Simulation summary

formula, case, functional, remark, "E_TS − E_gas for permeation (TS: highest point of the easiest path through the glass, gas: free-gas reference state) [eV]", energy barrier for diffusion along the easiest path through the glass (highest point minus lowest-energy site) [eV]
"a-SiO2 (normal density, bond-switching model)", "one H2O molecule, at the bottleneck of one simulation cell, within a ring of 8 Si and 8 O, centered 2.4 Å from the nearest atom of the unperturbed glass, shortest contact H···O 1.85 Å", rev-vdW-DF2 on r2SCAN+rVV10 geometries, not checked against measurements; the glass is a bond-switching model, 0.12, 0.59